Computed values

formula  case  functional  remark  ground-state Bader charge of Cl [e]  Q_Bader of Cl (final state, incl. core-hole charge) [e]  Bader electrons gained by the adsorbate upon core-hole creation (overestimates the charge transfer)
hydroxylated m-HfO2(-111) slab with 2.3 singly coordinated and 2.3 bridge-bonded OH groups per nm² of surface  Cl atom (bonded to Al, and to Hf of the surface) of intact adsorbed AlMeCl2, θ = 0.76 nm⁻²  r2SCAN on r2SCAN+rVV10 geometries  a bond of the surface opens  -0.75  -0.01  0.21